a-Si:H (10% H, H<sub>12</sub>Si<sub>108</sub> cell), reaction Si-H + H2O → Si-OH + H2 of one molecule with one Si-H bond, at one 1.5 Å bond picked as typical, with the attacked Si bonded to 2 H and 2 Si, and the leaving H to 1 Si / r²SCAN+rVV10 (remark: this method missed its lab check on reaction energies; a learned potential made the glass; some cells of the glass have a lower form) / ΔG of reaction with the byproduct outgassed at 25 °C, 1 bar per gas -0.68 eV / ΔG of reaction with the byproduct outgassed at 400 °C, 1 bar per gas -0.57 eV / ΔG of reaction with the byproduct outgassed at 900 °C, 1 bar per gas -0.48 eV
gaseous Hf(MeCp)(NMe2)⁻, doublet, anion of: (dimethylamido)(methylcyclopentadienyl)hafnium / B2GP-PLYP-D3(BJ)//ωB97X-D3(BJ) (remark: spin-contaminated) / quartet-state electronic energy with respect to the doublet state 0.55 eV
an SnS-type monolayer of GeSe, at +2% strain along the zigzag axis with the other axis held, uniform polarization reversal at fixed lattice, at the transition state / r²SCAN+rVV10 (remark: not checked against measurements) / shortest Ge–Se bond length for 5-coordinate Ge 2.47 Å / maximum Ge-Se distance for Ge with 5 neighbors 3.43 Å
NF3 adsorbed on hydroxylated anatase TiO2(001), with 4.7 terminal OH per nm², coverage 0.78 per nm², intact / r²SCAN+rVV10 (remark: not checked against measurements; the real surface's reconstruction is left out; at best metastable, as a reacted form is lower in r2SCAN+rVV10) / adsorption energy E<sub>ads</sub> (negative = exothermic) -0.28 eV
single Ba impurity in OSG (SiCOH) with a CH3/Si ratio of 1, charge state +2, averaged over cells / HSE06 on r²SCAN geometries (remark: not checked against measurements; the glass is a bond-switching model; a saddle is unconfirmed) / barrier to diffuse 10 Å from its lowest-energy site 1.28 eV
Cu4 cluster adsorbed on the clean (-111) surface of monoclinic HfO<sub>2</sub>, lowest-energy structure lying parallel to the surface / r²SCAN+rVV10 / closest Cu···Cu contact within the cluster 2.30 Å / nearest-neighbor distance to a surface O atom 1.95 Å / Q<sub>Bader</sub> of the cluster 0.24 e / cluster net spin magnetic moment from Hirshfeld analysis 0.0 μ_B / binding energy of the cluster to the surface, relative to the free cluster in the same frozen geometry (positive if bound) 4.66 eV
reaction Ir(CH2CHCH2)3(g) + AlH3(N(CH3)3)(g) → IrAl(s) + 11/2 C2H4(g) + HCN(g) + 2 H2(g) / optB88-vdW//rev-vdW-DF2 (remark: this method missed its lab check, putting depositions too far uphill) / reaction energy (electronic) 0.86 eV / reaction free energy at 200 °C with each gas at 1 bar -4.38 eV / reaction free energy at 300 °C with each gas at 1 bar -5.36 eV / reaction free energy at 400 °C with each gas at 1 bar -6.33 eV
gaseous ZnMe2(NH3), name: amminedimethylzinc / ωB97M-V without VV10//ωB97X-D3(BJ) / μ 3.92 D
Ir(111) with adsorbed cyclo-CCH<sub>2</sub>CH<sub>2</sub>CHCHCH<sub>2</sub>CH<sub>2</sub>CH / rev-vdW-DF2 / nearest surface Ir distance from adsorbate C 2.05 Å / r<sub>max</sub>(C–C), adsorbate-internal bonds 1.55 Å
gaseous InEt2Cl, name: chlorodiethylindium / ωB97M-V//ωB97X-D3(BJ) (remark: not checked against measurements) / IE_v 9.15 eV / adiabatic ionization energy 8.33 eV / adiabatic electron affinity (EA_a) 0.85 eV / VDE of the anion 1.77 eV
sandwich of non-crystalline HfO<sub>2</sub> between TiN(001) slabs (oxygen content raised by 5.2 atoms per nm²), interstitial H (2.4 Å into the amorphous HfO2 from the electrode's outer plane; nearest its centre are H at 0.0 Å, O at 1.0 Å and O at 2.5 Å) in a stack / PBEsol on r²SCAN geometries (remark: atoms' shifts narrowly missed their lab check; one small model of the interface; the stack has a lower, rebuilt form) / initial-state contribution to the defect-induced O 1s binding-energy shift of an atom 3.5 Å from the defect's center 0.03 eV / initial-state contribution to the defect-induced N 1s binding-energy shift of an atom 3.5 Å from the defect's center 0.11 eV
the gas-phase reaction Ru(C2H5)Cp(CO) + Si(OH)3(Si(OH)3) → Ru(Si(OH)3)2(C2H5)Cp(CO), second reactant: a molecular model of an oxygen vacancy, which is an Si-Si bond; surface modeled: silica / transition-state theory with Eckart tunneling on ωB97M-V//ωB97X-D3(BJ) (remark: not checked against measurements) / log10 P<sub>rxn</sub> (per collision, T = 100 °C, high-pressure limit) -17.2 / log10 P<sub>rxn</sub> (per collision, T = 200 °C, high-pressure limit) -15.3 / log10 P<sub>rxn</sub> (per collision, T = 300 °C, high-pressure limit) -14.0 / log10 P<sub>rxn</sub> (per collision, T = 400 °C, high-pressure limit) -13.1